We ran r2SCAN+rVV10 with HSE06 band edges on La on the K site in KLaS$_2$ (potassium lanthanum sulfide) in R$\bar{3}$m (remark: further charges may be stable) and found that its transition level below conduction band (+1/0) is 0.18 eV.

We ran r2SCAN + SOC on Fe$_5$Co$_6$Rh in Cmmm and found that its orbital moments (spins along a, Rh) is 0.098 μB and its orbital moments (spins along c, Rh) is 0.083 μB.

We ran r2SCAN with HSE06 band edges on Al on Sn's site in BaSnF6 in R-3 (in the growth that favours it most) (remark: further charges may be stable) and found that its formation energy with Fermi level in mid gap is 0.09 eV.

We ran r2SCAN on CaVOS$_2$ in C2/m and found that its magnetisation is 0.075 T and its spin polarisation at Fermi level is 73 %.

We ran r2SCAN+U shifted to the HSE06 gap on the calcium titanium molybdenum oxide Ca2TiMoO6 in No. 2 and found that its direct absorption at 589 nm is 7.5 per μm.

When a substitutional Al impurity at the Hf site in ordered Hf$_{0.5}$Ti$_{0.5}$O$_2$ in P$\bar{1}$ (at the defect's most favorable μ limit) is calculated with r2SCAN with HSE06 band edges, the formation energy with Fermi level in mid gap is 0.99 eV.

When a substitutional Sc impurity at the Mg site in Mg$_3$Al$_2$Si$_3$O$_{12}$ in Ia$\bar{3}$d (at the defect's most favorable μ limit) is calculated with r2SCAN with HSE06 band edges, the formation energy with Fermi level at valence band top (charge 0) is 1.50 eV.

We ran r2SCAN on SrAl2Sb2O7 in R32 and found that its rms displacement at 298 K (Sr, c) is 0.094 Å, its rms displacement at 298 K (Sr, perpendicular to c) is 0.101 Å, its rms displacement at 298 K (Al, c) is 0.095 Å, its rms displacement at 298 K (Al, perpendicular to c) is 0.083 Å, its rms displacement at 298 K (Sb, c) is 0.090 Å and its rms displacement at 298 K (Sb, perpendicular to c) is 0.090 Å.

We ran r2SCAN on a Ru/H-terminated diamond (001) stack and found that its interface energy is 3.25 J/m².

We ran r2SCAN on the 197Au Mössbauer spectrum of Y$_3$Au$_3$Sb$_4$ in I$\bar{4}$3d and found that its quadrupole splitting (Au) is 0.14 mm/s, its field gradient Vzz (Au) is 1.32 ×10²¹ V/m² and its field gradient's asymmetry (Au) is 0.00.

We ran r2SCAN + SOC on Tl$_2$Mn$_2$CrS$_6$ in C2/m and found that its magnetic anisotropy constant is 0.24 MJ/m³, its magnetic anisotropy energy is 0.12 meV per magnetic atom, its magnetic anisotropy field is 1.2 T, its magnetic hardness parameter is 1.13 and its bound on the energy product is 47 kJ/m³.

We ran r2SCAN + SOC on electrons in SrInAs in Pnma (remark: The undoped crystal's own electrons and holes change the coefficient by 10 μV/K or more up to 10²⁰ per cm³ at 300 K, up to 10²¹ at 600 K and up to 10²¹ at 900 K, and the second set's often at heavier doping and lower temperature too. Those values hang on the overlap, and on giving electrons and holes the same relaxation time. r2SCAN can close a real gap. HSE06 gives these bands no gap) and found that its Seebeck coefficient at 600 K (doping 1e+19 per cm³) is -7 μV/K.

When BaB2O4 in R-3c (at 300 K) is calculated with r2SCAN, the median free path (heat carriers) is 24 nm and the median lifetime (heat carriers) is 7.1 ps.

When holes in C$_3$H$_{11}$AlOSi in C2/c is calculated with HSE06 + SOC, the highest power factor over relaxation time (300 K) is 11 ×10¹⁰ W/(m K² s), the highest power factor over relaxation time (600 K) is 16 ×10¹⁰ W/(m K² s) and the highest power factor over relaxation time (900 K) is 17 ×10¹⁰ W/(m K² s).

When La2Au6Sn in P-3m1 is calculated with r2SCAN, the field gradient Vzz (Au) is -9.00 ×10²¹ V/m² and the field gradient's asymmetry (Au) is 0.41.

We ran r2SCAN+rVV10 on AgAuSn$_2$Te$_4$ in P2/m and found that its field gradient Vzz (Au) is 1.97 ×10²¹ V/m², its field gradient's asymmetry (Au) is 0.35, its quadrupole coupling size (Au) is 26.0 MHz and its highest NQR line (Au) is 13.3 MHz.